Simulation summary

When cubic Laves phase ScCo2 is calculated with PBE, the magnetization M is 0.59 μB per atom. We ran LAK on spinel FeV2O4 (remark: in its own antiferromagnetic order) and found that its magnetization M is 0.00 μB per atom. Experimentally, it has a saturation moment per atom of 0.279 μB (spinel).